1. hydroxylated monoclinic ZrO2(-111), with 4.5 bridging OH per nm², C atom (bonded to 2 C and S) of intact adsorbed PhSH, coverage 0.75 per nm²: r2SCAN+rVV10 (remark: at best metastable, as a reacted form is lower) d_min(C–C) 1.39 angstrom, longest C–C bond 1.40 angstrom, length of the C–S bond 1.77 angstrom, perpendicular height above the outermost heavy atom of the adsorbate-free substrate 1.9 angstrom
2. 2H-AlN, Ir_Al center, spin state with total moment 2 μB for defect charge -2 and 1 μB for defect charge -3, metastable form of the defect at charge -3: r2SCAN meta-GGA (remark: this method missed its lab check) ε(2-/3-) − E_v 4.55 eV, E_c − ε(2-/3-) 0.36 eV
3. clean (110) facet of rutile-structured SnO2, reaction Sn* + TaF5(g) → [1 Ta in Sn's place, with 1 F adsorbed]* + SnF4(g) at a top Sn atom (originally bonded to 5 O), surface unit cell of 1.29 nm²: ωB97M-V//r2SCAN+rVV10 (remark: not checked against measurements; sensitive to the slab's thickness) conversion-step reaction energy (negative = exothermic) 0.94 eV
4. GeH3-SiH3 + ClO⁻ reaction in aqueous solution (Ge–Si bond oxidation, SiGe cluster model), etchant conc. 1 M, single-step oxidation, 3 added explicit H₂O: PBE0-D3(BJ)/SMD//B3LYP-D4 (remark: this method missed its lab check; the change with temperature is unreliable; only the oxidant's O transfer was searched, and its Cl transfer may be much faster; ωB97M-V's barriers for Ge and SiGe are far above those from measured etch rates) log10 of the pseudo-first-order Eyring rate constant per bond in s⁻¹ at 80 °C and 1 mol/L etchant 3.4
5. gaseous Ni(Me-amd)Cl, Me-amd: N,N'-dimethylacetamidinate: ωB97M-V//ωB97X-D3(BJ) (remark: the singlet is spin-contaminated, so the true gap may be twice this) E(singlet) − E(triplet) 37.9 kJ mol⁻¹
6. P replacing Si at a Si dangling bond with two C and one N back bonds near the 4H-SiC(11-20)/nitrided SiO2 interface, 0.7 Å into the 4H-SiC from interface 2: HSE06 hybrid DFT (remark: one site in one model; this method missed its lab check) isotropic P-31 hyperfine coupling of the atom with the most spin at charge state -1 478.4 MHz
7. Cl diffusion along the Σ17 (410)[001] symmetric tilt grain boundary in fcc Cu: r2SCAN meta-GGA (remark: this method missed its lab check) activation energy for diffusion along [1-40] (including any defect formation energy) 1.81 eV
8. CuAu-I ordered InGaAs2 (P-4m2), Tc on Ga's site, In and Ga in alternate (001) planes (the real alloy is mostly random), charge 0, atom: Ga with 4 As at 2.48 to 2.50 Å, 4.1 Å from the defect: PBEsol ΔSCF on r2SCAN geometries (remark: such values missed their lab check, which had only other elements; one k-point can split like atoms by about 0.3 eV) Ga 2p core-level binding energy shift from the defect-free crystal -0.14 eV
9. the gas-phase ligand exchange WOF4 + Al(CH3)2Cl → WOClF3 + Al(CH3)2F: CCSD(T)//ωB97X-D3(BJ) (remark: not checked against measurements) ΔH of reaction at 298 K -1.2 kJ mol⁻¹
10. 4H-SiC (P6_3mc), F_C–C_Si, at the h site of Si and the k site of C, spin moment 1 μB in charge state +2 and 0 μB in charge state +1: HSE06 hybrid DFT (remark: may be a broken-symmetry spin state; other motions may carry the capture; one vibration describes it poorly; such barriers missed their lab check, and real ones can be far lower) Marcus barrier for conduction-band electron capture by the +2 charge state 0.48 eV
11. amorphous ternary oxide containing indium and gallium in a mole ratio of 2 to 1, O atom (bonded to 2 In and 1 Ga; to 3 In and 1 Ga without the defect; 3.53 Å from the defect) at interstitial H (charge -1; as a hydroxyl; nearest metals Ga at 2.5 Å, In at 2.6 Å, In at 2.7 Å, Ga at 2.8 Å and In at 3.5 Å): r2SCAN meta-GGA (remark: not checked against measurements; a learned potential made the glass; it may ionize in a larger cell; metals trap two of the electrons, and in HSE06 such forms are almost never as stable as charge +1; without the cell's charged background, about 0.2 eV higher per unit of positive charge; with the core hole its sign may differ) initial-state ΔBE(O 1s) vs. the O mean in the defect-free film 0.23 eV, initial-state O 1s core-level binding energy shift relative to the same atom in the defect-free structure -0.28 eV
12. Ni(CH2CHCH2)Cp adsorbed on Ni/Si-terminated NiSi(111) precovered with 5.2 Cl per nm², 1.16 nm² cell: RPBE//rev-vdW-DF2 (remark: the same calculation in rev-vdW-DF2 missed its lab check on clean surfaces; the search may have missed a lower arrangement of the layer; it binds differently on the clean surface) adsorption energy difference from the bare surface (positive if weaker) 0.85 eV
13. aqueous cleavage of the Ge-Ge bond of GeH3-GeH3 (a cluster model of germanium) by water (helped by H3PO4), with 3 extra water molecules treated explicitly, 1 mol L⁻¹ etchant, direct pathway involving no adduct: ωB97M-V/SMD//B3LYP-D4 (remark: this method missed its lab check; ωB97M-V's barriers for Ge and SiGe are far above those from measured etch rates) Δ‡G at 25 °C (greatest increase from the reactants or any preceding local minimum) 177.1 kJ mol⁻¹, log10 of the pseudo-first-order Eyring rate constant per bond in s⁻¹ at 25 °C and 1 mol/L etchant -18.2, log10 of the dilute-limit bimolecular TST rate constant per bond in M⁻¹ s⁻¹ at 25 °C -18.2
14. zinc-blende GaSb (F-43m), Cr_Ga center, N↑ − N↓ equivalent to 3 μB at q = 0 and 4 μB at q = -1: HSE06 hybrid DFT (remark: may be a broken-symmetry spin state) ε(0/-) − E_v 0.24 eV, E_c − ε(0/-) 0.53 eV
15. free-standing (001) slab of polar orthorhombic (Pca21) ZrO2 with 6 cation layers, c as the polar axis, (1×2) cell, adsorbates: 2 OH⁻ (positive face) and 2 H⁺ (negative face), defects per 53 Å² cell: 1 Zn_Zr and 1 V_O, dopant site: outermost cation layer at the negative polar face: r2SCAN+rVV10 (remark: not checked against measurements) effective coordination number averaged over Zn sites 3.9, average Zn–ligand distance in the first coordination shell 1.980 angstrom, average Bader charge of Zn 1.31 e, closest Zn-to-O-vacancy distance 2.43 angstrom, average bond vector change in regions remote from the dopants 0.01 angstrom
16. monoclinic HfO2, Zr_Hf–Ca_Hf, charge -2, atom: Ca with 7 O at 2.20 to 2.40 Å, part of the defect: HSE06 ΔSCF on r2SCAN geometries (remark: such values missed their lab check, which had only other elements) Ca 2p core-level binding energy shift relative to substitutional Ca on the Hf site in charge state -2 0.03 eV
17. monoclinic Ga2O3, Na_Ga center, Ga site in a shell of 6 O, mean radius 2.00 Å, charge states -1 and -2 with net moments of 1 μB and 0 μB respectively: r2SCAN meta-GGA (remark: this method missed its lab check) ε(-/2-) − E_v 0.71 eV, E_c − ε(-/2-) 2.31 eV
18. ZB InP, O_P–Be_In, charge +2, Cs symmetry, local vibrational mode: the 2nd highest of 8 found about its light atoms: RPBE at r2SCAN's lattice harmonic vibrational frequency (64-site supercell, single k-point) 773 cm⁻¹
19. amorphous-phase InGaZnO4, Zn atom (bonded to 5 O; 3.39 Å from the defect) at an O vacancy (charge +2; the missing O was bonded to 4 Zn; nearest metals Zn at 2.3 Å, Zn at 2.4 Å, Zn at 2.4 Å, Zn at 3.3 Å and Zn at 3.4 Å): r2SCAN meta-GGA (remark: not checked against measurements; a learned potential made the glass; without the cell's charged background, about 0.2 eV higher per unit of positive charge; with the core hole its sign may differ) initial-state ΔBE(Zn 1s) vs. the Zn mean in the defect-free film -0.08 eV, initial-state Zn 1s core-level binding energy shift relative to the same atom in the defect-free structure 0.06 eV
20. amorphous ternary oxide containing indium and gallium in a mole ratio of 1 to 2, O atom (bonded to 2 In and 1 Ga; 3.97 Å from the defect) at an O vacancy (charge +2; the missing O was bonded to 1 In and 2 Ga; nearest metals Ga at 2.1 Å, In at 2.1 Å, Ga at 2.2 Å, Ga at 2.6 Å and Ga at 3.4 Å): LAK on r2SCAN geometries (remark: such values missed their lab check; a learned potential made the glass) ¹⁷O C_Q 4.94 MHz
21. GaN (P6_3mc), Be interstitial at a perfect basal screw dislocation, Burgers vector 1/3⟨11-20⟩, line along ⟨11-20⟩, core structure: shuffle set, in the middle of a six-membered ring, one defect per 12.7 Å of line: HSE06 on r2SCAN geometries (remark: the same calculation in r2SCAN missed its lab check in Si; the core shifts or is rebuilt, so it depends on the defects' spacing) binding energy to the dislocation (positive = attractive) at a Fermi level 0.16 eV above the VBM 2.31 eV, binding energy to the dislocation (positive = attractive) at a Fermi level 2.98 eV above the VBM 4.28 eV
22. reaction Ru(CH2CHCH2)2(cod)* → Ru(cyclo[CCH2CH2CHCHCH2CH2CH])(CH2CHCH2)2* + H* on Ru(0001) precovered with 10.1 H per nm², 1.59 nm² cell, cod: 1,5-cyclooctadiene: harmonic transition-state theory on r2SCAN+rVV10//rev-vdW-DF2 (remark: the same calculation in rev-vdW-DF2 missed its lab check on clean surfaces' barriers; the search may have missed a lower arrangement of the layer; may be too fast, as any rise to the separated fragments isn't counted) log₁₀ of the forward rate constant k_f (s⁻¹) at 200 °C 2.3, log₁₀ of the forward rate constant k_f (s⁻¹) at 300 °C 4.1, log₁₀ of the forward rate constant k_f (s⁻¹) at 400 °C 5.4
23. α-quartz SiO2, F_i–Hf_Si, spin state with total moment 1 μB for defect charge 0 and 0 μB for defect charge -1, metastable form of the defect at charge -1: HISS (remark: such values missed their lab check) PL band width W(0 K) for electron capture by the 0 state 0.77 eV, PL FWHM (0 K, hole capture, initial charge -1) 0.62 eV
24. aqueous cleavage of the Si-Sb bond of SiF3-SbH2 (a cluster model of antimony-doped silicon) by water, pure water, 3 explicit water molecules added, via the associative pathway: DLPNO-CCSD(T)/CBS//B3LYP-D4 plus ωB97M-V/SMD solvation (remark: this method missed its lab check) Δ‡G at 25 °C (greatest increase from the reactants or any preceding local minimum) 62.9 kJ mol⁻¹, common logarithm of the transition-state theory (TST) rate per bond per second in pure water at 25 °C 1.8
25. tetragonal SrTiO3, Co_Ti center, charge -2, spin 3/2, about Ci symmetry, nucleus: Co with 6 O at 2.05 Å, part of the defect and with the most spin: r2SCAN on HSE06 geometries (remark: transition-metal guests' couplings missed their lab check; some of the distortion may be the host's own; the orbital term is left out, and may be large; in a test radical the isotropic part was over 25% off the all-electron value) A_iso(⁵⁹Co) -150 MHz, b(⁵⁹Co) (defined by A_∥ = a + 2b) 29.1 MHz
26. Si–O bond cleavage in SiF3-OSiH3 (a cluster model of SiO2) by H3PO4 in aqueous solution, 1 additional explicit water molecule(s), 1 M etchant, competing associative route other than the lowest path found: PBE0-D3(BJ)/SMD//B3LYP-D4 (remark: this method missed its lab check) Δ‡G at 25 °C (greatest increase from the reactants or any preceding local minimum) 59.9 kJ mol⁻¹
27. silicon nitride cluster model Si(NH2)F2-N(SiH3)2 at the first transition state of its NH3-facilitated Si–N hydrolysis in water, 3 further explicit waters, etchant at 1 mol/L, associative path; at this point: Si-O forms: B3LYP-D4/C-PCM Si–N(leaving group) distance 1.701 angstrom, imag. freq. (abs. value) 44 cm⁻¹, interatomic distance r(Si-O) for the developing bond 3.235 angstrom, bond angle between the attacking and departing groups 82 °
28. h-BN (P6_3/mmc), H_i–Be_B, at the measured lattice, charge 0, Cs symmetry, local vibrational mode: the only one, mainly a stretch of N-H: DFT (PBEsol) harmonic wavenumber 3160 cm⁻¹
29. β-ZrF4(100) with one added ZrF4 unit, reaction Zr* + 4 F* + 4 iPrOH(g) → Zr(OiPr)4(g) + 4 HF(g) at the added Zr atom (originally bonded to 6 F), 1.54 nm² cell: RPBE//r2SCAN+rVV10 (remark: r2SCAN+rVV10 missed its lab check on which materials etch) ΔE_rxn per atom removed (overall reaction) 2.01 eV
30. P-4m2 phase of Si3Ge with indium substituted for 3.12% of its germanium atoms (3.8×10²⁰ dopants per cm³), non-SOC calculation, ordered alloy host at its undoped r2SCAN lattice constants, periodic neutral impurity array: r2SCAN meta-GGA (remark: not checked against measurements) number of free holes per dopant atom 1
31. diamond cubic Si (Fd-3m), Sb on Si's site next to Zn on Si's site, net spin 1 μB at charge 0 and 0 μB at charge -1: DD-r2SCAN (remark: the carrier changes its orbital on the way; from an extrapolated curve; such barriers missed their lab check, and real ones can be far lower) classical activation energy for electron capture at charge 0, from the CC diagram 0.85 eV, E_b,p (classical, CC diagram, q = -1 before capture) 0.18 eV
32. Al(CH3)Cl adsorbed on the Rh(100) surface: r2SCAN+rVV10//rev-vdW-DF2 (remark: the same calculation in rev-vdW-DF2 missed its lab check; some starts fell apart, so it may be short-lived) E_form using solid Al and CH4, HCl and H2 gases as references -2.99 eV